DFT results

formula & space group & method & result \\
\hline
C$_{2}$H$_{12}$ClNNa$_{2}$O$_{8}$P$_{2}$ & P2$_{1}$/m, monoclinic & r²SCAN+rVV10 & convex hull distance ΔE$_{hull}$ 76 meV atom⁻¹; cohesion energy 4.16 eV atom⁻¹; density ρ 1.93 g/cm3 \\
NiCeBa$_{2}$O$_{5}$ & Cmc2$_{1}$, orthorhombic & HSE06 hybrid DFT & calculated min. direct gap 3.03 eV \\